Computed values

r²SCAN predicts that Tm$_3$Ru$_2$ (I4/mmm) has a D$_{calc}$ of 11.10 g/cm^3 and an electronic density of states at the Fermi level N(E$_F$) of 0.414 per eV per atom.

HSE06 gives SbO2(OH)·H2O (Pc) a calculated smallest valence-to-conduction band separation at the same k-point of 4.42 eV.

r²SCAN gives Ag2GaBO4 (I-4) a cell volume per atom of 11.2 Å³ per atom.

r2SCAN+rVV10 predicts that La$_3$AlO$_6$ (Cmc2$_1$) has a cell volume per atom of 15.4 Å³ per atom.

HSE06 gives Cs2MgAuAs (P63/mmc) a calculated electronic band gap of 1.20 eV.

r2SCAN+rVV10 gives Ba$_2$La$_3$Pd$_9$P$_7$ (P$\bar{6}$) a total magnetic moment per atom of 0.00 Bohr magnetons per atom.

r2SCAN+rVV10 predicts that Na3ScGe2Se6 (C2) has a ΔE$_f$ of -1.09 eV/atom.

the study of a defect (r2SCAN+rVV10, against HSE06's band edges, with one trapped carrier's self-interaction removed) predicts that Se on Br's site in β-HfNBr (R-3m) has a mid-gap defect formation energy in the most favourable chemical-potential limit of 0.82 eV.

HSE06 predicts that Tl$_2$WO$_6$ (Aea2) has a calculated smallest valence-to-conduction band separation at the same k-point of 1.34 eV.

r2SCAN+rVV10 predicts that Cs$_8$(SH)$_4$(SeH)$_3$F (Pm) has a cell volume per atom of 27.1 Å³ per atom.

r²SCAN gives Cs$_4$BaCl$_6$ (R$\bar{3}$c) a cell volume per atom of 40.3 Å³ per atom.

r2SCAN+U+rVV10 predicts that LiVF$_6$ (R3) has a D$_{calc}$ of 2.94 g/cm^3 and a ΔE vs. competing phases of 59 meV atom⁻¹.

r2SCAN+rVV10 predicts that NaBiS$_2$ (Cmme) has a shallow-donor binding energy in the hydrogenic effective-mass approximation of 1.7 meV, a donor Bohr radius of 67.4 Å and an effective static dielectric constant seen by a point charge of 64.6.

r2SCAN+rVV10 predicts that GeAs2O7 (P21/c) has an electron effective mass of 0.49 m0.

r2SCAN+rVV10 gives Rb$_5$Ba$_4$Ta$_4$O$_{16}$ (Cmmm) a cell volume per atom of 18.9 Å³ per atom.

r2SCAN+U predicts that Ba$_2$CeN$_2$ (R$\bar{3}$m) has a calculated electronic band gap of 0.00 eV.